Within r2SCAN+rVV10, layered hexagonal Al0.75Sc0.25N doped with 4.17 cat% Gd, held flat (stress-free, one quasi-random Al34Sc12Gd2N48 cell) (remark: not checked against measurements) is found to have an energy referenced to the wurtzite polymorph of 142.1 meV per formula unit.
h-BN-like Al0.75Sc0.25N with 18.8% Hf and 6.25% compensating vacancies on the cation sublattice, constrained to be planar (stress-free, one quasi-random Al24Sc12Hf9N48 cell) was studied in DFT-r2SCAN (remark: not checked against measurements), where its energy referenced to the wurtzite polymorph equals 25.4 meV per formula unit.
zinc blende AlN doped with 37.5% Sc on the cation sites (stress-free, one quasi-random Al30Sc18N48 cell) was studied in DFT (LDA) (remark: not checked against measurements), where its energy referenced to the wurtzite polymorph equals 109.6 meV per formula unit.
rock-salt AlN with 6.25% of the cations replaced by Be and 2.08% of the N atoms removed for charge neutrality (stress-free, one quasi-random Al45Be3N47 cell) was studied in HSE06 on r2SCAN+rVV10 geometries (remark: the same calculation in r2SCAN+rVV10 missed its lab check), where its energy referenced to the wurtzite polymorph equals 272.6 meV per formula unit.
Within DFT-r2SCAN, layered hexagonal (held flat) Al0.75Sc0.25N with Lu on 8.33% of the cation sites (stress-free, one quasi-random Al32Sc12Lu4N48 cell) (remark: not checked against measurements) is found to have an energy referenced to the wurtzite polymorph of 118.2 meV per formula unit.
rock-salt GaN co-doped with 25 at.% Ca and 25 at.% Zr (cation basis) (stress-free, one quasi-random Ga24Ca12Zr12N48 cell) was studied in r2SCAN+rVV10 (remark: this method missed its lab check), where its energy referenced to the wurtzite polymorph equals 132.8 meV per formula unit.
layered hexagonal Al0.67Sc0.33N (layers constrained to be planar) co-doped with 2.08% Be on the cation sublattice and 2.08% O on the anion sublattice (stress-free, one quasi-random Al31Sc16BeN47O cell) was studied in DFT-PBEsol (remark: not checked against measurements), where its energy referenced to the wurtzite polymorph equals 48.0 meV per formula unit.
Within HSE06 on r2SCAN+rVV10 geometries, Mg-Zr co-doped h-BN-like GaN (8.33% Mg, 8.33% Zr of cation sites), constrained to be planar (stress-free, one quasi-random Ga40Mg4Zr4N48 cell) (remark: not checked against measurements) is found to have an energy referenced to the wurtzite polymorph of 340.5 meV per formula unit.
zinc blende Al0.75Sc0.25N with In on 12.5% of the cation sites (stress-free, one quasi-random Al30Sc12In6N48 cell) was studied in DFT-PBEsol (remark: not checked against measurements), where its energy referenced to the wurtzite polymorph equals 77.0 meV per formula unit.
Within DFT-PBEsol, zinc blende AlN doped with 4.17% Lu on the cation sites (stress-free, one quasi-random Al46Lu2N48 cell) (remark: not checked against measurements) is found to have an energy referenced to the wurtzite polymorph of 50.1 meV per formula unit.
zinc blende ZnO with Cd on 16.7% of the cation sites (stress-free, one quasi-random Zn40Cd8O48 cell) was studied in DFT (LDA) (remark: not checked against measurements), where its energy referenced to the wurtzite polymorph equals 13.9 meV per formula unit.
zinc blende AlN doped with 41.7% Er on the cation sites (stress-free, one quasi-random Al28Er20N48 cell) was studied in DFT-PBEsol (remark: not checked against measurements), where its energy referenced to the wurtzite polymorph equals 98.0 meV per formula unit.
Within DFT-PBEsol, layered hexagonal (held flat) Al0.67Sc0.33N with Mg on 2.08% of the cation sites and Hf on 2.08% of the cation sites (stress-free, one quasi-random Al30Sc16HfMgN48 cell) (remark: not checked against measurements) is found to have an energy referenced to the wurtzite polymorph of 29.3 meV per formula unit.
Ge-substituted GaN in the rocksalt structure (cation-site occupancy: 18.8% Ge, 6.25% compensating vacancies) (stress-free, one quasi-random Ga36Ge9N48 cell) was studied in r2SCAN+rVV10 (remark: this method missed its lab check), where its energy referenced to the wurtzite polymorph equals 679.2 meV per formula unit.
Within DFT (LDA), GaN:Sc (layered hexagonal, planarity enforced, 16.7% of cation sites, adjacent (0001) planes filled sequentially) (stress-free, Ga40Sc8N48 cell) (remark: not checked against measurements) is found to have an energy referenced to the wurtzite polymorph of 350.7 meV per formula unit.
cubic rocksalt (B1) AlN with 50% scandium substitution on the cation sublattice (stress-free, one quasi-random Al24Sc24N48 cell) was studied in HSE06 on r2SCAN+rVV10 geometries (remark: the same calculation in r2SCAN+rVV10 missed its lab check), where its energy referenced to the wurtzite polymorph equals -108.0 meV per formula unit.
Within r2SCAN+rVV10, h-BN-like Al0.75Sc0.25N with 12.5% Zr and 4.17% compensating vacancies on the cation sublattice, constrained to be planar (stress-free, one quasi-random Al28Sc12Zr6N48 cell) (remark: not checked against measurements) is found to have an energy referenced to the wurtzite polymorph of 70.0 meV per formula unit.
layered hexagonal GaN doped with 16.7 cat% Lu, held flat (stress-free, one quasi-random Ga40Lu8N48 cell) was studied in DFT (LDA) (remark: not checked against measurements), where its energy referenced to the wurtzite polymorph equals 340.4 meV per formula unit.
Within HSE06 on r2SCAN+rVV10 geometries, vacancy-compensated Hf-doped zinc-blende Al0.67Sc0.33N (Hf on 12.5% and vacancies on 4.17% of cation sites) (stress-free, one quasi-random Al24Sc16Hf6N48 cell) (remark: not checked against measurements) is found to have an energy referenced to the wurtzite polymorph of 198.4 meV per formula unit.
zinc blende AlN with B on 12.5% of the cation sites and Y on 12.5% of the cation sites (stress-free, one quasi-random Al36B6Y6N48 cell) was studied in DFT-PBEsol (remark: not checked against measurements), where its energy referenced to the wurtzite polymorph equals 45.4 meV per formula unit.
ZB GaN containing 8.33% zinc and 4.17% niobium (cation basis) (stress-free, one quasi-random Ga42Zn4Nb2N48 cell) was studied in HSE06 on r2SCAN+rVV10 geometries (remark: not checked against measurements), where its energy referenced to the wurtzite polymorph equals 54.9 meV per formula unit.
layered hexagonal Al0.67Sc0.33N doped with 4.17 cat% La, held flat (stress-free, one quasi-random Al30Sc16La2N48 cell) was studied in r2SCAN+rVV10 (remark: not checked against measurements), where its energy referenced to the wurtzite polymorph equals 129.4 meV per formula unit.
Within DFT-r2SCAN, layered hexagonal GaN doped with 8.33 cat% B, held flat (stress-free, one quasi-random Ga44B4N48 cell) (remark: not checked against measurements) is found to have an energy referenced to the wurtzite polymorph of 432.8 meV per formula unit.
Within HSE06 on r2SCAN+rVV10 geometries, layered hexagonal Al0.67Sc0.33N doped with 2.08 cat% In, held flat (stress-free, one quasi-random Al31Sc16InN48 cell) (remark: not checked against measurements) is found to have an energy referenced to the wurtzite polymorph of 78.1 meV per formula unit.